trigonal Hf<sub>4</sub>Li<sub>3</sub>As<sub>5</sub> [#164] was studied in DFT (r2SCAN), where its shear modulus G equals 63 GPa and its E equals 155 GPa. WC-type vanadium nitride [#187] was studied in DFT (PBE), where its shear modulus G equals 259.6 GPa and its E equals 618 GPa. Measurements on VN (Fm-3m) find a shear modulus of 159 GPa (isotropic average). Measurements on VN (NaCl type, Fm-3m) find a Young's modulus of 357 GPa. Within DFT (r2SCAN), orthorhombic RuReMoB [#38] is found to have a shear modulus G of 90 GPa and an E of 248 GPa. Within DFT (r2SCAN), rhombohedral VTiN<sub>2</sub> [#166] (NM calculation) is found to have a shear modulus G of 198 GPa and an E of 490 GPa. cubic Cu<sub>4</sub>MgSi [#216] was studied in DFT (r2SCAN), where its shear modulus G equals 57 GPa and its E equals 147 GPa. Within r2SCAN+rVV10, triclinic DyB2O4I [P-1] is found to have a shear modulus G of 20 GPa and an E of 49 GPa. Within DFT (PBE), zircon-type dysprosium chromate is found to have a shear modulus G of 46.4 GPa and an E of 124 GPa. Within DFT (PBE), AcB6 [Pm-3m] (no spin) is found to have a shear modulus G of 146 GPa and an E of 342 GPa. Within DFT (r2SCAN), hexagonal Ga<sub>3</sub>CuNi<sub>2</sub>Zr<sub>3</sub> [#189] is found to have a shear modulus G of 58 GPa and an E of 154 GPa. Within DFT (r2SCAN), triclinic W<sub>3</sub>Ba<sub>2</sub>K<sub>2</sub>O<sub>12</sub> [#1] is found to have a shear modulus G of 13.8 GPa and an E of 35.1 GPa. tetragonal GaV [#141] was studied in DFT (r2SCAN), where its shear modulus G equals 64 GPa and its E equals 170 GPa. tetragonal BeCdTe<sub>2</sub> [#122] was studied in DFT (r2SCAN), where its shear modulus G equals 24 GPa and its E equals 63 GPa. orthorhombic Au<sub>3</sub>LiS<sub>2</sub> [#72] was studied in r2SCAN+rVV10, where its shear modulus G equals 6 GPa and its E equals 17 GPa. tetragonal Ga<sub>4</sub>TaHf<sub>4</sub>Y [#83] was studied in DFT (r2SCAN), where its shear modulus G equals 70 GPa and its E equals 176 GPa. hexagonal AlBe<sub>2</sub>U<sub>6</sub> [#191] was studied in DFT (r2SCAN), where its shear modulus G equals 157 GPa and its E equals 351 GPa. Within DFT (r2SCAN), cubic AlLiRb<sub>2</sub>F<sub>6</sub> [#225] is found to have a shear modulus G of 18 GPa and an E of 49 GPa. Within DFT (r2SCAN), cubic PbPd<sub>3</sub> [#221] is found to have a shear modulus G of 50 GPa and an E of 134 GPa. Within DFT (PBE), trigonal NaClO<sub>4</sub> (sodium perchlorate) [#152] is found to have a shear modulus G of 6.7 GPa and an E of 17 GPa. Within DFT (r2SCAN), cubic cesium cadmium chloride is found to have a shear modulus G of 17 GPa and an E of 44 GPa. weissbergite (TlSbS2) [P-1] was studied in DFT (r2SCAN), where its shear modulus G equals 9 GPa and its E equals 23 GPa. tetragonal IrEuGe [#109] was studied in DFT (r2SCAN), where its shear modulus G equals 23 GPa and its E equals 64 GPa. Within r2SCAN+rVV10, monoclinic TlRbO [#12] is found to have a shear modulus G of 14 GPa and an E of 36 GPa. filled skutterudite Fe<sub>4</sub>NdP<sub>12</sub> was studied in DFT (r2SCAN), where its shear modulus G equals 129 GPa and its E equals 308 GPa. Nb6SnSb [Pm-3] was studied in DFT (PBE), where its shear modulus G equals 59 GPa and its E equals 159 GPa.